First-principles data

TiSe (space group Pnma, no. 62), neutral Ti vacancy, 32-atom cell, Ti-rich; DFT (PBE); energy of formation: 1.1 eV
Na<sub>2</sub>PtC<sub>2</sub> (space group P-3m1, no. 164), neutral Cu at an interstitial site, 30-atom cell, from the pure elements; DFT (PBE) (remark: doubtful); energy of formation: 0.8 eV
alpha-Sn (space group Fd-3m, no. 227), neutral interstitial Sn, 32-atom cell, from the pure elements; MACE-MPA-0 (machine-learned potential); energy of formation: 1.8 eV
ordered Sc<sub>0.5</sub>In<sub>0.5</sub>N (space group R-3m, no. 166), neutral In antisite on the Sc site, under +1.6% of biaxial strain in the (0001) plane ({111} on the underlying cubic axes), 28-atom cell, from the pure elements; DFT (PBE) (remark: doubtful: it includes the strain energy of another functional's geometry); energy of formation: 4.6 eV
loellingite FeAs<sub>2</sub>, neutral Fe vacancy, 24-atom cell, As-rich; PET-OMat-S (machine-learned potential); energy of formation: 1.3 eV
MgSi<sub>2</sub> (space group R-3m, no. 166), neutral O at an interstitial site, 48-atom cell, Mg-rich; DFT (PBEsol) (remark: doubtful); energy of formation: -4.3 eV
rock-salt PbTe (space group Fm-3m), neutral Te interstitial, 32-atom cell, Pb-rich; DFT (PBEsol); energy of formation: 3.2 eV
rocksalt NbC, neutral Nb vacancy, 54-atom cell, Nb-rich; DFT-LDA (remark: doubtful: it includes the strain energy of another functional's geometry); energy of formation: 4.8 eV
InN (space group F-43m), neutral Cu interstitial, 32-atom cell, In-rich; MACE-MPA-0 (machine-learned potential); energy of formation: 2.5 eV
orthorhombic LaScO<sub>3</sub> (space group Pnma, no. 62), neutral Sc vacancy, 40-atom cell, from the pure elements; DFT (PBEsol); energy of formation: 13.6 eV
SnSi2Ge3 (space group P3m1), neutral Si vacancy (site 2 of 2), 24-atom cell, from the pure elements; PET-OMat-S (machine-learned potential); energy of formation: 2.1 eV
In<sub>2</sub>GaAlN<sub>4</sub> (space group I-4, no. 82), neutral In antisite on the Ga site, 32-atom cell, from the pure elements; PET-MAD-S 1.6 (machine-learned potential); energy of formation: 1.4 eV